First-principles data

According to rev-vdW-DF2, the transition state for diffusion of O into the Si-terminated ZrSi2(021) surface (axes c < a < b, the most weakly bound atom of an adsorbed layer of 9.8 O atoms/nm² (6 per cell), with the others left on the surface, between its most stable site on the surface and that up to 2.58 Å deep) (remark: magnetic, but relaxed without spin) has a maximum host-atom displacement induced by all O atoms in the cell of 1.50 angstrom and a total host strain energy E_strain from all O atoms in the cell of 3.31 eV.
At the rev-vdW-DF2 level, subsurface interstitial P under the stepped Rh(211) surface (1.4 P atoms/nm², most stable site 2.15 to 4.3 Å deep) (remark: a host atom moved far off its site; metastable, as a structure with a displaced host atom lies lower) shows a largest host-lattice atomic displacement u_max of 1.49 angstrom and an energy penalty for host lattice deformation of 3.16 eV.
At the rev-vdW-DF2 level, the transition state for C penetration into the Ru(10-11) surface (C coverage 1.5 atoms/nm², between the most stable surface site and the most stable subsurface site up to 2.15 Å deep) shows a largest host-lattice atomic displacement u_max of 1.00 angstrom and an energy penalty for host lattice deformation of 1.67 eV.
According to rev-vdW-DF2, an adsorbed O atom on RuAl(100) with Al termination (7 O adatoms per cell (9.8 nm⁻²), the most weakly bound one in its preferred site while the rest remain adsorbed) (remark: the layer reconstructs the surface, and other reconstructions may be lower) has a maximum host-atom displacement induced by all O atoms in the cell of 1.86 angstrom and a total host strain energy E_strain from all O atoms in the cell of 6.68 eV.